First-principles data

* gaseous TiCl(OMe)2, name: chlorodimethoxotitanium: G0W0@ωB97X-D3(BJ)//ωB97X-D3(BJ) (remark: not checked against measurements) binding energy of the occupied level numbered 7 from the HOMO, degenerate sets counted once 12.2 eV, binding energy of the occupied level numbered 8 from the HOMO, degenerate sets counted once 15.6 eV, binding energy of the occupied level numbered 9 from the HOMO, degenerate sets counted once 15.8 eV, binding energy of the occupied level numbered 10 from the HOMO, degenerate sets counted once 15.8 eV, binding energy of the occupied level numbered 11 from the HOMO, degenerate sets counted once 16.0 eV, binding energy of the occupied level numbered 12 from the HOMO, degenerate sets counted once 22.3 eV
* NiCp(NO) adsorbed on Si-terminated NiSi2(111) precovered with 5.2 I per nm², lateral cell area: 1.15 nm²: r²SCAN+rVV10//rev-vdW-DF2 (remark: the same calculation in rev-vdW-DF2 missed its lab check on clean surfaces; an adsorbed state may be short-lived) chemisorption or physisorption energy (negative if bound) -0.96 eV
* gas-phase formation of SiCl₂(CH₃)₂ and Al(CH₃)₂Cl from SiCl₃CH₃ and Al(CH₃)₃ via ligand exchange: r²SCAN-D4//ωB97X-D3(BJ) (remark: not checked against measurements) ΔH‡(298 K) relative to separated reactants on the singlet surface 72.0 kJ mol⁻¹
* unsupported (-201) nanosheet of 6 cation layers taken from the θ polymorph of Al₂O₃ (C2/m), indexed with a = 11.8 Å, b = 2.9 Å, c = 5.6 Å, (2×1) slab, each surface with 2 adsorbed HF per 41 Å²: r²SCAN on r²SCAN+rVV10 geometries (remark: not checked against measurements) surface energy per unit area (mean of both faces, relative to the crystal and free HF at 0 K) -0.44 J/m2, 0 K formation energy E_f relative to bulk corundum (R-3c) and HF(g) -39.6 meV per cation, energy above α (corundum, R-3c) of the parent bulk crystal 54.6 meV per cation, adsorption energy per HF relative to the bare film (negative if favorable) -2.387 eV
* 4H-silicon carbide, pair made of antisite carbon on the silicon sublattice and chlorine at the carbon position, 4H polytype, charge +2, spin 1/2, on the hexagonal site of Si and the quasi-cubic site of C, about Cs symmetry, nucleus: Si with 4 C at 1.88 to 1.94 Å, 3.06 Å from the atom with the most spin, mean of 2 alike: r²SCAN on HSE06 geometries Voronoi atomic spin population ρ 0.019 electrons
* Ir (fcc) sigma-3 (112)[1-10] symmetric tilt grain boundary containing Sn, 1 solute atom per 0.72 nm²: PBEsol (remark: only its sign in r2SCAN was checked against measurements) free-surface minus interface segregation energy per solute atom (Rice-Wang, negative = embrittling), with the solute at its as-cleaved surface site -2.33 eV
* baddeleyite (zirconia), silver at the zirconium position, total spin moment of 0 μB in the +1 charge state and 1 μB in the 0 charge state: HSE06 (remark: the same atoms are lower as another defect; the spin is unsure; one charge is never the lowest (negative U)) mass-weighted displacement ΔQ between charge states +1 and 0 3.82 amu^½ Å, largest single-atom relaxation between charge states +1 and 0 0.65 Å
* 2×1-reconstructed (100) face of germanium with each row consisting of identically oriented SH–Ge–Ge–H dimers, band of the Ge-S stretch of S bonded to Ge and Hf (mixed with the Hf-S stretch of S bonded to Ge and Hf; one mode per cell) at the reacting site after the step S-H* + HfCl4 → S-HfCl3* + HCl, A_cell = 1.3 nm²: PBEsol (remark: not checked against measurements; the product may have lower forms; rough, from few k-points) absolute IR intensity A per cell (E ∥ surface, both directions summed) 31 km/mol
* single Ge vacancy in the near-interface region of Al₂O₃ on (001)-oriented Ge, in Ge, 7.6 Å from interface 1 (upper Ge(001) face in contact with Al₂O₃), site coordinated by 4 Ge: r2SCAN (remark: one site in one model; not converged with the cell's size; the same calculation in HSE06 missed its lab check) disproportionation energy U_eff for 2 D^q → D^(q+1) + D^(q−1), q = 0 0.37 eV, disproportionation energy U_eff for 2 D^q → D^(q+1) + D^(q−1), q = -1 0.14 eV
* tetragonal P42/nmc Hf₀.₅Zr₀.₅O₂ with La substituting 3.12% of the cation sites and H substituting 1.56% of the anion sites, cell and ions relaxed to zero stress, single Zr₁₆Hf₁₅LaO₆₃H SQS cell: PBEsol (remark: not checked against measurements) mean electronic dielectric constant 5.38
* periclase (magnesium oxide), pair made of boron at the magnesium position and scandium at the magnesium position, charge -1, spin 1/2, about Cs symmetry, nucleus: O with 5 Mg at 1.98 to 2.06 Å, 3.23 Å from the atom with the most spin: r²SCAN on HSE06 geometries (remark: in a test radical the isotropic part was over 25% off the all-electron value) ¹⁷O hyperfine coupling (A_xx + A_yy + A_zz)/3 -13.9 MHz, anisotropic part b of the ¹⁷O hyperfine interaction (A∥ = a_iso + 2b) -2.27 MHz
* β-Si₃N₄(0001) functionalized with NH₂ at 6.0/nm² and NH at 6.0/nm², band of the skeletal bend at C bonded to three C and Ru (2 modes per cell) at the reacting site after the step Ru(dmbd)(CO)3 → Ru(dmbd)(CO)2* + CO (dmbd = 2,3-dimethylbutadiene), A_cell = 1.5 nm²: PBEsol (remark: not checked against measurements; the product may have lower forms) IR intensity per cell with the field normal to the surface 0.7 km/mol
* β-Ga₂O₃ (C2/m) with 8.33% Mn occupancy of the Ga sublattice (N_Mn = 3.2×10²¹ cm⁻³), periodic array of neutral dopants, site beside 6 O, at the undoped r2SCAN lattice, lowest competing form, site symmetry 1: r2SCAN (remark: not checked against measurements) energy relative to the preferred form with site symmetry m -0.01 eV, mean bond distance between the manganese atom and its first neighbours 2.020 Å, d_min(Mn–NN) 1.912 Å, largest first-shell Mn–neighbor separation 2.217 Å, deviation of the manganese position from the ideal site 0.02 Å, total magnetic moment per dopant 4 μB
* amorphous In2O3, O atom (bonded to 4 In at 2.14 to 2.32 Å), defect-free, quenched sample 5: LAK on r²SCAN geometries (remark: such values missed their lab check; a learned potential made the glass) ¹⁷O NMR quadrupolar coupling parameter C_Q -2.34 MHz
* reaction RhCp(CO)2* → Rh(CO)2* + (Cp)* on Rh(111) precovered with 7.6 CO per nm², lateral cell area: 1.57 nm²: RPBE//rev-vdW-DF2 (remark: DFT didn't follow the whole path; the clean surface's value is doubtful; it binds differently on the clean surface) change in transition-state energy from the clean surface, with both energies relative to the gas 3.16 eV
* amorphous In-Ga-Zn oxide (In:Ga:Zn = 1:2:1), O atom (bonded to 2 Ga and 1 Zn; 2.92 Å from the defect) at interstitial H (charge -1; as H on metal; nearest metals Ga at 1.5 Å, Ga at 2.6 Å, Ga at 2.8 Å, Ga at 3.4 Å and Zn at 3.4 Å): HSE06 on r²SCAN geometries (remark: such values missed their lab check; a learned potential made the glass; usually not the lowest form at this charge; includes a lasting rearrangement of the glass) ¹⁷O NMR quadrupolar coupling parameter C_Q -5.67 MHz
* hydroxylated monoclinic HfO2(-111), with 2.3 terminal OH and 2.3 bridging OH per nm², band of the skeletal bend at Hf bonded to five O (mixed with the Hf-O stretch of O bonded to C and two Hf; 2 modes per cell) at the reacting site after the step O-H* + Hf(OMe)4 → O-Hf(OMe)3* + MeOH, 1.3 nm² cell: r²SCAN+rVV10 (remark: not checked against measurements; the product may have lower forms; less sure, as it couples to atoms that were held) IR intensity per cell with the field normal to the surface 16 km/mol
* aqueous conversion of [SiO(C7H4O3)(OH)2]²⁻ (tetrahedral, singlet, ligand bound by 1 phenolic O) to [Si(C7H4O3)(OH)4]²⁻ (trigonal bipyramidal, singlet, ligand bound by 1 phenolic O), balanced by liquid water; ligand, in any protonation state: salicylate: LC-ωPBE-D3(BJ)/SMD//B3LYP-D4 with no outer waters (remark: not checked against measurements) standard Gibbs free energy change at 25 °C 12.7 kJ mol⁻¹
* amorphous In-Ga oxide (In:Ga = 1:2), O atom (bonded to 3 Ga; 3.86 Å from the defect) at an O vacancy (charge +2; the missing O was bonded to 1 In and 2 Ga; nearest metals In at 2.1 Å, Ga at 2.2 Å, Ga at 2.4 Å, Ga at 3.0 Å and Ga at 3.7 Å): r2SCAN (remark: such values missed their lab check; a learned potential made the glass; includes a lasting rearrangement of the glass) ¹⁷O NMR quadrupolar coupling parameter C_Q 5.67 MHz, η (EFG) 0.44
* amorphous InGaZnO_x (In/Ga/Zn molar ratio 2/1/3), O atom (bonded to 2 In and 1 Zn; 3.12 Å from the defect) at an O vacancy (charge +2; the missing O was bonded to 2 In and 1 Zn; nearest metals Zn at 2.1 Å, In at 2.4 Å, In at 2.8 Å, Zn at 3.1 Å and Zn at 3.1 Å): r2SCAN (remark: such values missed their lab check; a learned potential made the glass; includes a lasting rearrangement of the glass) ¹⁷O NMR quadrupolar coupling parameter C_Q 5.25 MHz, η (EFG) 0.40
* H₃PO₄-assisted hydrolysis of the Ge–Si bond in the SiGe cluster model GeH(SiH₃)₂-SiH₃ in aqueous solution, adduct-free direct pathway, 1 M etchant, 3 added explicit waters: r²SCAN-D4/SMD//B3LYP-D4 (remark: this method missed its lab check) G(reactant complex) − G(separated reactants) at 25 °C 36.0 kJ mol⁻¹, Gibbs energy ΔG of the post-reactive complex relative to the reactants at infinite separation (25 °C) 43.9 kJ mol⁻¹
* Ge–H bond of the SiGe model cluster GeH₂(SiH₃)–H oxidized by aqueous H₂O₂ in the presence of F⁻, 3 extra explicit H2O, preassociated etchant at 1 mol/L, concerted oxidation: r²SCAN-D4/SMD//B3LYP-D4 (remark: this method missed its lab check) G(reactant complex) − G(separated reactants) at 25 °C 25.9 kJ mol⁻¹, TS free energy vs. isolated reactants (Ge-O and H-O made, Ge-H and O-O broken, with H transfer) at 25 °C 93.9 kJ mol⁻¹, Gibbs energy ΔG of the post-reactive complex relative to the reactants at infinite separation (25 °C) -340.3 kJ mol⁻¹
* Ni(CH2CHCH2)Cp adsorbed on Ni-terminated δ-Ni2Si(100) (axes b < a < c) precovered with 13.4 Si per nm², 1.05 nm² cell: rev-vdW-DF2 (remark: this method missed its lab check on clean surfaces; it binds differently on the clean surface) adsorption energy penalty vs. the clean surface (positive = weaker binding) 0.99 eV
* a Ge vacancy near the interface of SiO2 on Si0.75Ge0.25(110) strained to Si, 2.8 Å into the Si0.75Ge0.25 from interface 1, at a site bonded to 4 Si: HISS (remark: one site in one model; a metastable level in HSE06; the defect moves or rebonds away from this site; a nearby site is lower; a lower state of another sort isn't counted; the same calculation in HSE06 missed its lab check) defect transition level (+2/+1) above E_V of Si₀.₇₅Ge₀.₂₅ 0.03 eV